Computed values

Within r2SCAN+rVV10, NaGeBr3 in R3c is found to have a frequency of the lowest Γ-point optical mode of 27 1/cm, a highest optical phonon frequency for q → 0 including the nonanalytic term of 219 1/cm and a mean polar phonon frequency of 125 1/cm.
Within r2SCAN+rVV10, PdRb2Te2 in Immm is found to have a frequency of the lowest Γ-point optical mode of 15 1/cm and a highest optical phonon frequency for q → 0 including the nonanalytic term of 204 1/cm.